{"formula": "Cr4Zn2CO", "sg": "P-3m1", "xc": "DFT-LDA", "remark": "not the ground state; doubtful", "density of states within about 0.2 eV of the Fermi level [states/eV per atom]": 1.066}
{"formula": "TiCo7", "sg": "P-6m2", "xc": "EAM (force field)", "volume [Å³ per atom]": 11.9}
{"formula": "SnSi3O8", "sg": "Immm", "case": "-0.75% uniaxial strain along [100]", "xc": "rigid-ion Morse (force field)", "volume [Å³ per atom]": 9.2}
{"formula": "Fe3CoPdIr", "sg": "P3m1", "xc": "MS-PBEl", "magnetic moment [μB per atom]": 1.83}
{"formula": "AuAg2S2", "sg": "I4/mmm", "xc": "r2SCAN+D3(BJ)", "density of states within about 0.2 eV of the Fermi level [states/eV per atom]": 0.200}
{"formula": "Hf3VC3N", "sg": "R3m", "xc": "DFT (r2SCAN)", "remark": "doubtful", "formation energy [eV per atom]": -1.19}
{"formula": "NiCuPt", "sg": "Imma", "case": "pressure: 4.5 GPa", "xc": "AM05", "density of states within about 0.2 eV of the Fermi level [states/eV per atom]": 1.235, "spin polarisation near the Fermi level [%]": -56.53, "largest spin moment on one atom [μB]": 0.453}
{"formula": "Sr3Ge2O7", "sg": "I4/mmm", "xc": "DFT (PBEsol)", "hole mass (harmonic mean over directions) [m_e]": 1.355}
{"formula": "Co2Pd2Fe", "sg": "I4mm", "xc": "hybrid DFT (HSE06)", "remark": "doubtful: it includes the strain energy of another functional's geometry", "formation energy [eV per atom]": -0.19}
{"formula": "tetragonal strontium zirconium trioxide", "sg": "I4/mcm", "case": "pressure: 6 GPa", "xc": "DFT (PBEsol)", "electron effective mass [electron masses]": 0.71}
{"formula": "Co2Ni2Cu3", "sg": "Imm2", "case": "at 4 GPa", "xc": "DFT (PBEsol)", "volume [Å³ per atom]": 10.6}
{"formula": "ordered Si0.25Ge0.75", "sg": "P3m1", "case": "+1.5% (0001) biaxial strain", "xc": "DFT (r2SCAN)", "volume [Å³ per atom]": 22.6}
{"formula": "CoRu2Sb", "sg": "Fm-3m", "xc": "DFT (PBEsol)", "volume [Å³ per atom]": 14.2}
{"formula": "HfZr", "sg": "P-6m2", "case": "+1% biaxial strain in the (0001) plane", "xc": "DFT-LDA", "density of states within about 0.2 eV of the Fermi level [states/eV per atom]": 0.990, "mean Fermi velocity [10⁵ m/s]": 2.925, "energy relative to the unstrained cell [meV/atom]": 2.316, "mean in-plane stress, positive in tension [GPa]": 1.796}
{"formula": "VPdSi", "sg": "Pnma", "xc": "DFT-LDA", "magnetic moment [μB per atom]": 0.09}
{"formula": "V2InO6", "sg": "C2/m", "xc": "DFT (r2SCAN)", "volume [Å³ per atom]": 11.4}
{"formula": "TiSeS4", "sg": "P2/m", "xc": "rev-vdW-DF2", "bulk modulus [GPa]": 39}
{"formula": "C10H10Br4", "sg": "P21/c", "case": "pressure: 4 GPa", "xc": "r2SCAN+D3(BJ)", "calculated band gap [eV]": 2.83}
{"formula": "Cd2ZnSe3", "sg": "P3m1", "xc": "DFT (PBEsol)", "bulk modulus [GPa]": 55}
{"formula": "Ba2ScMoO6", "sg": "Fm-3m", "xc": "DFT (PBEsol)", "volume [Å³ per atom]": 13.4}
{"formula": "thallous telluride", "sg": "P-3m1", "xc": "DFT (r2SCAN)", "bulk modulus [GPa]": 17}
{"formula": "Mg2RuH6", "sg": "Fm-3m", "xc": "hybrid DFT (HSE06)", "remark": "doubtful", "hole mass (harmonic mean over directions) [m_e]": 8.430}
{"formula": "ZrTiGe2O8", "sg": "I-4", "case": "+2.4% biaxial strain in the (001) plane", "xc": "optB88-vdW", "calculated band gap [eV]": 2.38}
{"formula": "Ta3TiC2Pb2", "sg": "P3m1", "xc": "HSEsol", "volume [Å³ per atom]": 15.7}